First-principles data

optPBE-vdW gives the (0 0 1) face of alpha-O4TeV (film thickness 6.0 Å) (remark: doubtful: it includes the strain energy of another functional's geometry) a surface energy of 0.58 J/m2.
SevenNet-l3i5+D3(BJ) (machine-learned potential) predicts that the (0 0 1) face of MgO5Si2 (space group Cmcm) (film thickness 9.6 Å) has a surface energy of 1.07 J/m2.
r2SCAN gives the (10-11) face of Hf3N4Sc2 (space group P-3m1) (film thickness 5.4 Å) a surface energy of 2.34 J/m2.
r²SCAN+D3(BJ)-ATM gives the (11-20) face of Na2O2Sr (space group P-3m1) (film thickness 5.6 Å) a surface energy of 1.13 J/m2.
PET-MAD-S 1.6 (machine-learned potential) gives the (11-20) face of Ga4PdRh2Y (space group R-3m) (film thickness 4.2 Å) a surface energy of 1.40 J/m2.
r2SCAN gives the (11-20) face of O6Pb2RuTa (space group R-3) (film thickness 8.5 Å) a surface energy of 1.19 J/m2.
MACE-MPA-0+D3(BJ) (machine-learned potential) predicts that the (1 1 0) face of half-Heusler RuSbV (film thickness 12.7 Å) has a surface energy of 1.90 J/m2.
HISS gives the (11-20) face of SeZr2 (space group P63/mmc) (film thickness 5.2 Å) (remark: doubtful: it includes the strain energy of another functional's geometry) a surface energy of 1.72 J/m2.